DFT results

At the LAK on r²SCAN geometries level, an O atom (bonded to 1 In and 2 Ga; 1.68 Å from the defect) at interstitial H (charge +1; as a hydroxyl; nearest metals Ga at 2.4 Å, Ga at 2.5 Å, In at 2.7 Å, Ga at 2.8 Å and In at 3.5 Å) in a-InGaZnO4 at a low density of 5.53 g/cm³ (remark: such values missed their lab check; a learned potential made the glass) shows a NQCC C_Q for ¹⁷O of -3.05 MHz.